First-principles data

Crystal; Space group; System; Method; Remark; Energy relative to the most stable terrace site [eV]
Cu; Fm-3m; adsorbed Br* on the (111) facet, Br adsorbed mid-terrace on unreconstructed vicinal (332), coordinated to 2 terrace Cu, close-packed B-type steps (triangular microfacet), terrace width 11.7 Å, one Br per 7.6 Å of step; r2SCAN+rVV10 on rescaled PBEsol geometries; not checked against measurements; 0.07
Co; Fm-3m; adsorbed atomic F on the (111) surface, unreconstructed, with the B step (close-packed, with a triangular microfacet), on the vicinal (332) surface with terraces 11.3 Å wide, one F per 7.3 Å of step, with F in the terrace's middle, in an fcc hollow, bonded to 3 Co of the terrace; PBEsol; not checked against measurements; 0.05
RuAl; Pm-3m; adsorbed F* on the (110) facet, bulk-terminated stepped (5 4 -1) surface with steps along [1-11] and 10.9 Å wide terraces, F adsorbed at the terrace centre at one atom per 10.3 Å of step, bonded to 2 Al and 1 Ru of the terrace; RPBE on rescaled PBEsol geometries; not checked against measurements; 0.06
NiAl; Pm-3m; adsorbed O* on the (110) facet, unreconstructed vicinal (5 4 -1) surface, steps along [1-11], 10.5 Å terraces, one O per 9.9 Å of step, O at the step bonded to 1 step-edge Al, 1 step-foot Al and 1 step-edge Ni; RPBE on rescaled PBEsol geometries; not checked against measurements; -0.25